Simulation summary

## ZrN(100), starting from the clean surface, with 2.4 N per nm² each exchanged for 2 O, removal of one surface atom as NO(g), periodic surface cell, 0.84 nm² in area
r²SCAN+rVV10 results
remark: not checked against measurements; a rebuilt layer, which a real surface needn't reach; an upper bound
ΔE_removal at the most favorable site found, with any ligands drawn from the surface: 8.69 eV

## F-covered Si(111) at 19.5 F atoms/nm², starting from the clean (2×2) reconstruction with adatoms and rest atoms, removal of one surface atom as SiF4(g), periodic surface cell, 1.53 nm² in area
RPBE//r²SCAN+rVV10 results
remark: not checked against measurements; a rebuilt layer, which a real surface needn't reach; an upper bound
ΔE_removal at the most favorable site found, with any ligands drawn from the surface: 0.17 eV

## initially bare Ir(100), after adsorbing 10.2 Br per nm², removal of one surface atom as IrBr(g), 1.18 nm² cell
r²SCAN+rVV10 results
remark: not checked against measurements; an upper bound
ΔE_removal at the most favorable site found, with any ligands drawn from the surface: 6.89 eV

## (100) surface of Si0.5Ge0.5, reconstructed p(2×2) with buckled dimers and initially bare, after adsorbing 1.6 O per square nanometre, removal of one surface atom as GeO(g), periodic surface cell, 1.23 nm² in area
r²SCAN+rVV10 results
remark: not checked against measurements; a rebuilt layer, which a real surface needn't reach; an upper bound; one random arrangement of the alloy
ΔE_removal at the most favorable site found, with any ligands drawn from the surface: 5.03 eV

## initially clean Ge(100)-p(2×2) with buckled dimers after adsorption of 12.5 I atoms per nm², removal of one surface atom as GeI4(g), periodic surface cell, 1.28 nm² in area
r²SCAN+rVV10 results
remark: not checked against measurements; a lower structure may exist; a rebuilt layer, which a real surface needn't reach; an upper bound
ΔE_removal at the most favorable site found, with any ligands drawn from the surface: 1.96 eV

## Cl-covered GaAs(110) at a coverage of 13.3 Cl atoms/nm², starting from the clean surface, removal of one surface atom as AsCl3(g), periodic surface cell, 1.35 nm² in area
rev-vdW-DF2//r²SCAN+rVV10 results
remark: not checked against measurements; a rebuilt layer, which a real surface needn't reach; an upper bound
ΔE_removal at the most favorable site found, with any ligands drawn from the surface: 2.70 eV

## initially bare 4H-SiC(11-20), after adsorbing 29.8 H per nm², removal of one surface atom as SiH3(g), 1.07 nm² cell
RPBE//r²SCAN+rVV10 results
remark: not checked against measurements; a rebuilt layer, which a real surface needn't reach; an upper bound
ΔE_removal at the most favorable site found, with any ligands drawn from the surface: 3.38 eV

## rhodium (100) surface, bare before adsorption, with 13.9 × 10¹⁴ F atoms/cm² adsorbed, removal of one surface atom as RhF3(g), periodic surface cell, 1.15 nm² in area
r²SCAN+rVV10 results
remark: not checked against measurements; an upper bound
ΔE_removal at the most favorable site found, with any ligands drawn from the surface: 3.78 eV

## gold (100) surface, bare before adsorption, with 3.0 × 10¹⁴ H atoms/cm² adsorbed, removal of one surface atom as Au(g), periodic surface cell, 1.34 nm² in area
rev-vdW-DF2//r²SCAN+rVV10 results
remark: not checked against measurements; an upper bound
ΔE_removal at the most favorable site found, with any ligands drawn from the surface: 4.00 eV

## hydroxylated, reconstructed SrO-terminated (001) surface of tetragonal SrTiO3, with OH bridging two Sr and lattice OH, after adsorbing 6.6 HF per nm², removal of one surface atom as TiF4(g), periodic surface cell, 1.21 nm² in area
rev-vdW-DF2//r²SCAN+rVV10 results
remark: not checked against measurements; a rebuilt layer, which a real surface needn't reach; an upper bound
ΔE_removal at the most favorable site found, with any ligands drawn from the surface: 6.09 eV

## O-covered diamond(100) at 7.9 O atoms/nm², starting from the clean (2×1) symmetric-dimer surface, removal of one surface atom as CO(g), periodic surface cell, 1.01 nm² in area
HSE06//r²SCAN+rVV10 results
remark: not checked against measurements; a rebuilt layer, which a real surface needn't reach; an upper bound; r2SCAN+rVV10's magnetism here may be an artefact
ΔE_removal at the most favorable site found, with any ligands drawn from the surface: 2.24 eV

## W(110), with half a layer of O in threefold hollows (2×1), after adsorbing 10.6 Cl per nm², removal of one surface atom as WO2Cl2(g), 1.13 nm² cell
rev-vdW-DF2//r²SCAN+rVV10 results
remark: not checked against measurements; a rebuilt layer, which a real surface needn't reach; an upper bound
ΔE_removal at the most favorable site found, with any ligands drawn from the surface: 1.85 eV

## initially bare Ag(111), after adsorbing 4.6 Br per nm², removal of one surface atom as AgBr(g), 0.86 nm² cell
RPBE//r²SCAN+rVV10 results
remark: not checked against measurements; an upper bound
ΔE_removal at the most favorable site found, with any ligands drawn from the surface: 1.85 eV

## β-Si3N4(0001) with 6.0 OH and 6.0 NH per nm², after adsorbing 0.7 HF per nm², removal of one surface atom as NH3(g), 1.50 nm² cell
rev-vdW-DF2//r²SCAN+rVV10 results
remark: not checked against measurements; an upper bound; the starting surface has a lower form
ΔE_removal at the most favorable site found, with any ligands drawn from the surface: 4.47 eV

## ruthenium (10-10) surface, bare before adsorption, with 8.7 × 10¹⁴ F atoms/cm² adsorbed, removal of one surface atom as RuF5(g), periodic surface cell, 0.92 nm² in area
r²SCAN+rVV10 results
remark: not checked against measurements; an upper bound; its electronic state is in doubt; r2SCAN+rVV10's magnetism here may be an artefact
ΔE_removal at the most favorable site found, with any ligands drawn from the surface: 7.86 eV

## niobium (110) surface, bare before adsorption, with 3.3 × 10¹⁴ F atoms/cm² adsorbed, removal of one surface atom as Nb(g), periodic surface cell, 0.92 nm² in area
RPBE//r²SCAN+rVV10 results
remark: not checked against measurements; an upper bound
ΔE_removal at the most favorable site found, with any ligands drawn from the surface: 7.52 eV